A surface Ti atom (bonded to 3 O, and to 2 O of the adsorbate; 0.9 Å above the adsorbate-free surface's top heavy atom; one of 2 alike) beside intact adsorbed RuO4 on (111) face of TiN with a full O adlayer, one-third H-capped, occupying the positions of the missing next N layer (coverage 1.08 per nm²) was studied in r²SCAN ΔSCF on r²SCAN+rVV10 geometries (remark: its lab check passed, but had no case like this; an idealized termination; partly dissociated, with a bond stretched by over 18%; a bond of the surface opens), where its Ti 2p3/2 chemical shift referenced to the substrate's own Ti 2p3/2 line equals 1.12 eV, its Ti 2p3/2 CLS in the initial-state approximation, relative to the substrate peak equals 1.00 eV and its final-state term of ΔEB(Ti 2p3/2) relative to the substrate peak equals 0.12 eV.